compound	space group	case	theory	remark	spin-spin dipolar zero-field splitting parameter D [MHz]	unsigned ZFS E value (electron spin dipolar term only) [MHz]
C	Fd-3m	Ge on C's site next to a vacancy of C, charge 0, spin 1, about D3d symmetry	r2SCAN on HSE06 geometries	such values missed their lab check; not corrected for spin contamination	1109	0.00